Simulation summary

formula; symmetry; functional; remark; energy of mixing from BP and AlP in the P63mc structure [meV/atom]
hexagonal Al3BP4; P6_3mc, hexagonal; WC; doubtful: it includes the strain energy of another functional's geometry; 128.0
orthorhombic AlBP2; Pmc2_1, orthorhombic; SCAN; doubtful: it includes the strain energy of another functional's geometry; 225.4